Computed values

Formula; Space group; Case; experiment; Method; Result
TiSi₂O₆; C2/c; -; -; HSE06 hybrid DFT; theoretical band gap 5.23 eV
K₇La₅H₂O₁₀ (10-3); C2/m; -; -; r2SCAN meta-GGA; γ_surf 0.47 J m⁻²
GeSi₁₇C₁₈ (010); Pm; against: Si; -; band alignment (HSE06, as a correction to r²SCAN+rVV10); "HSE06 conduction band offset relative to silicon 1.13 eV; VBO relative to Si (HSE06, positive for a VBM below that of Si) 0.77 eV; HSE06 carrier barrier min(ΔE_c, ΔE_v) from Si 0.77 eV"
SrSn₂TeSe₂; P-3m1; -; -; r²SCAN+rVV10; E_hull (compound itself excluded from the hull) 60 meV atom⁻¹
Y₉Co₈Ga₂Al₅; Pm; neutral vacant yttrium site (Vac_Y); -; r2SCAN meta-GGA; net moment change per monovacancy (ΔM_vac) 0.89 μB
CuScTe; P4/nmm; -; -; r²SCAN+rVV10; net magnetization 0.00 μB/atom
TaNb11Si11B; Imm2; -; -; r2SCAN meta-GGA; net magnetization 0.00 μB/atom
Pb₂Bi₂O₄Te; I4/mmm; -; -; r²SCAN+rVV10; net magnetization 0.00 μB/atom
Cs₂Ge₂Se₅; P-43m; -; Cs2Ge2Se5 (monoclinic): density 4.26 g/cm³ (calculated from X-ray cell); r²SCAN+rVV10; "D_calc 3.70 g cm⁻³; E_hull (compound itself excluded from the hull) 42 meV atom⁻¹; cohesive energy (E_coh) 3.38 eV atom⁻¹"
OsW17S36; Amm2; -; -; vdW-DF3-opt2; net magnetization 0.00 μB/atom
Zn₂Be₃Te₅; P2₁; -; -; DD-r²SCANH with spin-orbit coupling; E_g^dir − E_g (DD-r2SCANH) 0.18 eV
RbAg₂NbS₄ (103); I222; -; -; r2SCAN meta-GGA; γ_surf 0.19 J m⁻²
C49 ZrSi₂ (021); -; -; -; the study of adsorption in HSE06+D4 (starting from r²SCAN's structures); "energy of adsorption of hydrogen from D4-corrected HSE06 -0.73 eV; energy of adsorption of nitrogen from D4-corrected HSE06 -1.18 eV; HSE06-D4 adsorption energy of H relative to that of N 0.45 eV"
K4PtSn5Ge4; I4mm; -; -; r²SCAN+rVV10; "D_calc 4.32 g cm⁻³; E_hull (compound itself excluded from the hull) 129 meV atom⁻¹; cohesive energy (E_coh) 3.28 eV atom⁻¹"
magnetoplumbite-type PbAl₁₂O₁₉; -; -; -; G0W0 with spin-orbit coupling; theoretical band gap 6.18 eV
BaSn30MoSe32; P1; -; -; r²SCAN+rVV10; volume 27.1 Å³ per atom